Computed values

DFT-r2SCAN predicts that Ca4BiTe2I (I4/mmm) has an a of 6.416 Å, a c-axis lattice parameter of 13.04 Å, a density of 4.650 g/cc and a mean nearest-neighbour (NN) spacing of 3.159 Å.